Computed values

Q: What does diffusion Monte Carlo on cohesion (with LDA's fixed nodes, against r²SCAN) give for Ba₂Ca₂OSb₂ (space group I4/mmm, tetragonal)?
A: The ΔE_coh (DMC − DFT) is -0.12 eV/atom.

Task: estimate the diffusion Monte Carlo on cohesion (with LDA's fixed nodes, against r²SCAN) result for dolomite-type C₂MgO₆Sr.
Answer: ΔE_coh (DMC − DFT) -0.07 eV/atom

Q: What does diffusion Monte Carlo on cohesion (with LDA's fixed nodes, against r²SCAN) give for Cs2IF (space group R-3m)?
A: The ΔE_coh (DMC − DFT) is 0.12 eV/atom.

Q: What does diffusion Monte Carlo on cohesion (with LDA's fixed nodes, against r²SCAN) give for O₂₈Sb₅Y₁₁ (space group Pm, monoclinic)?
A: The ΔE_coh (DMC − DFT) is 0.09 eV/atom.

Q: What does diffusion Monte Carlo on cohesion (with LDA's fixed nodes, against r²SCAN) give for CsSrI3 (space group Pnma)?
A: The ΔE_coh (DMC − DFT) is 0.11 eV/atom.

Q: What does diffusion Monte Carlo on cohesion (with LDA's fixed nodes, against r²SCAN) give for B₆C₈Mg₃ (space group P2₁/c, monoclinic)?
A: The ΔE_coh (DMC − DFT) is -0.11 eV/atom.

Task: estimate the diffusion Monte Carlo on cohesion (with LDA's fixed nodes, against r²SCAN) result for magnesium orthotellurate (space group R3̄, rhombohedral).
Answer: ΔE_coh (DMC − DFT) -0.19 eV/atom

Q: What does diffusion Monte Carlo on cohesion (with LDA's fixed nodes, against r²SCAN) give for chalcopyrite As₂BeSi (space group I4̄2d, tetragonal)?
A: The ΔE_coh (DMC − DFT) is -0.07 eV/atom.

Q: What does diffusion Monte Carlo on cohesion (with LDA's fixed nodes, against r²SCAN) give for SiNI (space group Pca21)?
A: The ΔE_coh (DMC − DFT) is 0.10 eV/atom.

Q: What does diffusion Monte Carlo on cohesion (with LDA's fixed nodes, against r²SCAN) give for griceite (lithium fluoride)?
A: The ΔE_coh (DMC − DFT) is 0.05 eV/atom.

Q: What does diffusion Monte Carlo on cohesion (with LDA's fixed nodes, against r²SCAN+rVV10) give for Al2CS (space group P-3m1)?
A: The ΔE_coh (DMC − DFT) is -0.13 eV/atom.

Q: What does diffusion Monte Carlo on cohesion (with LDA's fixed nodes, against r²SCAN) give for caesium acetylide (space group P6̄2m, hexagonal)?
A: The ΔE_coh (DMC − DFT) is 0.09 eV/atom.

Q: What does diffusion Monte Carlo on cohesion (with LDA's fixed nodes, against r²SCAN) give for calcium silicon nitride (space group Cmce, orthorhombic)?
A: The ΔE_coh (DMC − DFT) is -0.06 eV/atom.

Q: What does diffusion Monte Carlo on cohesion (with LDA's fixed nodes, against r²SCAN+rVV10) give for BrIMg (space group P3m1, trigonal)?
A: The ΔE_coh (DMC − DFT) is -0.11 eV/atom.

Q: What does diffusion Monte Carlo on cohesion (with LDA's fixed nodes, against r²SCAN+rVV10) give for cristobalite-type BAsO4 (space group I-4)?
A: The ΔE_coh (DMC − DFT) is -0.04 eV/atom.

Q: What does diffusion Monte Carlo on cohesion (with LDA's fixed nodes, against r²SCAN) give for NiAs-type magnesium monosulfide?
A: The ΔE_coh (DMC − DFT) is -0.08 eV/atom.